First-principles data

Crystal; Space group; Functional; Energy of mixing from ScClI2 and ScClBr2 in the C2/m structure [meV/atom]
ScClIBr; C2; r²SCAN+rVV10; 4.419